Q: What does r2SCAN+rVV10 give for beta-BaO8P2Zr?
A: The magnetization M is 0.00 μB per atom.

Q: What does HSEsol give for C16CoO48Ti7 (#2)?
A: The ΔEf is -1.87 eV atom⁻¹.